PBE predicts that molybdenum(VI) oxide (#129) (remark: doubtful) has a lattice constant c of 4.222 Å.